Calculated properties

With mBEEF, we obtain for the (1 1 0) surface plane of Ti₂In₃ (P4/m) (9.5 Å thick film) a density of states within about 0.2 eV of the Fermi level of 0.925 states/eV per atom.